Calculated properties

r2SCAN meta-GGA run on gamma-NiZrH3 finished: total magnetic moment per atom = 0.00 μB/atom
DFT (PBE) run on Be2SrP2 (space group I4/mmm, #139) finished: total magnetic moment per atom = 0.00 μB/atom
DFT (PBE) run on Pd3Y4Sb4 (space group P-43m, #215) finished: total magnetic moment per atom = 0.00 μB/atom
r2SCAN meta-GGA run on GaRhMn2 (space group Pmmn, #59) finished: total magnetic moment per atom = 0.00 μB/atom
r2SCAN meta-GGA run on MgBiO2Br (space group P2_1/m, #11) finished: total magnetic moment per atom = 0.00 μB/atom
r2SCAN meta-GGA run on ZrScLuO5 (space group Cc, #9) finished: total magnetic moment per atom = 0.00 μB/atom
r2SCAN meta-GGA run on Al2Pd2U (space group P4/nmm, #129) finished: total magnetic moment per atom = 0.00 μB/atom
r2SCAN meta-GGA run on BaGe2S5 (space group Cm, #8) finished: total magnetic moment per atom = 0.00 μB/atom
r2SCANh run on NaCl-type GaN finished: total magnetic moment per atom = 0.00 μB/atom
DFT (PBE) run on PrLuO3 (space group Pnma) (remark: 4f moments left out) finished: total magnetic moment per atom = 0.00 μB/atom
r2SCAN meta-GGA run on Li2Y3CuGe3 (space group P-6m2) finished: total magnetic moment per atom = 0.00 μB/atom
r2SCAN meta-GGA run on Rh2CoMn (space group Fm-3m, #225) (remark: the magnetic order is undecided) finished: total magnetic moment per atom = 0.16 μB/atom
r2SCAN meta-GGA run on LiBF4 (space group I4_1/a, #88) finished: total magnetic moment per atom = 0.00 μB/atom
DFT (PBE) run on AuPS4 (space group P4_2/mcm, #132) finished: total magnetic moment per atom = 0.00 μB/atom
r2SCAN meta-GGA run on AlMg4SbTe4 (space group P3m1, #156) finished: total magnetic moment per atom = 0.00 μB/atom
r2SCAN meta-GGA run on PbRb2O3 (space group Cmc2_1, #36) finished: total magnetic moment per atom = 0.00 μB/atom
r2SCAN+rVV10 run on Ge5F12 (space group P2_1/c, #14) finished: total magnetic moment per atom = 0.00 μB/atom
r2SCAN meta-GGA run on RhBiSr2O6 (space group P2_1/c, #14) finished: total magnetic moment per atom = 0.00 μB/atom
PBE+U run on CoCaF4 (space group P2/c, #13) finished: total magnetic moment per atom = 0.00 μB/atom
DFT (PBE) run on YPb2F7 (space group Immm, #71) finished: total magnetic moment per atom = 0.00 μB/atom
r2SCAN+U run on LiFe2F6 (space group C2) finished: total magnetic moment per atom = 0.11 μB/atom
r2SCAN meta-GGA run on TlCrOF2 (space group P4/mmm) finished: total magnetic moment per atom = 0.00 μB/atom
r2SCAN meta-GGA run on TlBH4 (space group F-43m, #216) finished: total magnetic moment per atom = 0.00 μB/atom
DFT (PBE) run on Fe2Se3 (space group C2/m, #12) finished: total magnetic moment per atom = 0.00 μB/atom
r2SCAN meta-GGA run on Al9Co3Er2 (space group Cmcm, #63) (remark: 4f moments left out) finished: total magnetic moment per atom = 0.00 μB/atom
r2SCAN+D4 run on SiH2Br2 (space group P2_1/m, #11) finished: total magnetic moment per atom = 0.00 μB/atom
r2SCAN+U run on MnZnO2 (space group Pmn2_1, #31) finished: total magnetic moment per atom = 0.00 μB/atom
DFT (PBE) run on Cu4Pt5Ni (space group P4_2, #77) finished: total magnetic moment per atom = 0.11 μB/atom
r2SCAN+rVV10 run on AuAgTe2 (space group I-42d, #122) finished: total magnetic moment per atom = 0.00 μB/atom
r2SCAN meta-GGA run on Bi2AuI (space group R-3m, #166) finished: total magnetic moment per atom = 0.00 μB/atom
DFT (PBE) run on Ta2CaO6 (space group P4_2/mnm, #136) finished: total magnetic moment per atom = 0.00 μB/atom
r2SCAN+rVV10 run on HgK6Cl8 (space group Fm-3m, #225) finished: total magnetic moment per atom = 0.00 μB/atom